When substitutional Hf on the Ca site in cubic calcium difluoride (Fm-3m, cubic) is calculated with HSE06, the emission linewidth at room temperature for hole capture by the +1 charge state is 0.80 eV. When Zr3Hg (Pm-3n) (r2SCAN structure) is calculated with r²SCAN + Boltzmann transport with a constant mean free path (remark: this method missed its lab check), the ordinary Hall coefficient R_0 in the weak-field limit at 295 K (negative for electron-like carriers) is 3.29 ×10⁻¹⁰ m³/C. When the reaction SiCl2SiCl3* → SiCl3* + SiCl2* on Si-terminated tetragonal MoSi2(112) precovered with 3.2 CH per nm² (1.24 nm² cell) is calculated with harmonic transition-state theory on optB88-vdW//rev-vdW-DF2 (remark: the same calculation in rev-vdW-DF2 missed its lab check on clean surfaces' barriers; the barrier may be too high, as the path starts above the reactants' lowest state; the surface itself rearranges), the log10 k_fwd (s⁻¹) at 200 °C is 2.3, the log10 k_fwd (s⁻¹) at 300 °C is 4.1 and the log10 k_fwd (s⁻¹) at 400 °C is 5.3. When a surface Ta atom (bonded to 5 N, and to Cl of the adsorbate; 0.7 Å below the adsorbate-free surface's top heavy atom) beside intact adsorbed SiMe3Cl on clean c-TaN(100) with a distorted structure (adsorbed at a surface density of 0.65 × 10¹⁴ per cm²) is calculated with RPBE ΔSCF on r²SCAN+rVV10 geometries (remark: its lab check passed, but had no case like this; the thin slab distorts; the surface is metastable, as it has a lower form; the slab is probably too thin, so it may be 0.4 eV off; at best metastable, as a reacted form is lower), the tantalum 4f7/2 core-electron binding energy shift (ΔCEBE) from the same level in the substrate is -0.08 eV. When MoCl5 adsorbed on a full inhibitor layer of trimethoxy(propyl)silane (bound by Si(nPr)(OMe)3 → SiC6H15O3* + ½ H2; 1.8 per nm²) on bare Pt(111) (1.67 nm² cell) is calculated with transition-state theory on r²SCAN+rVV10 (remark: not checked against measurements; it binds more strongly between the inhibitors; the adsorbed precursor is ionized, so this holds only at about one per cell; with estimated vibrations), the Arrhenius activation energy E_a,des for desorption of the intact molecule, T = 400 °C is 1.39 eV, the log10 of the attempt frequency for molecular desorption in s⁻¹ at 400 °C is 16.8, the base-10 logarithm of the rate constant for desorption of the intact molecule in s⁻¹ at 250 °C is 3.4, the base-10 logarithm of the rate constant for desorption of the intact molecule in s⁻¹ at 400 °C is 6.5 and the base-10 logarithm of the rate constant for desorption of the intact molecule in s⁻¹ at 550 °C is 8.3. We ran PBEsol on Zr–Si vacancy pair in orthorhombic zirconium disilicide (Cmcm, orthorhombic) (remark: not checked against measurements) and found that its binding energy of the complex (positive = bound) for Si vacancy and Zr vacancy is -0.24 eV. We ran PBEsol on HSE06 geometries on a pair made of substitutional C on the Al site and the Al vacancy in sapphire (aluminium oxide) (charge 0, spin 1, about C1 symmetry, nucleus: Al with 6 O at 1.84 to 1.98 Å, 1.87 Å from the atom with the most spin) (remark: the ground state is unsure; the isotropic part lacks core polarization) and found that its isotropic hyperfine parameter a for ²⁷Al is -9.30 MHz and its ²⁷Al anisotropic hyperfine constant b (A∥ = a + 2b) is 0.37 MHz. When the reaction TaCp(CO)* → Ta(Cp)* + CO* on Si-terminated TaSi2(10-12) is calculated with optB88-vdW//rev-vdW-DF2 (remark: this method puts whole depositions too far uphill; the surface itself rearranges), the reaction energy E_rxn, non-interacting separate adsorbates is 0.01 eV.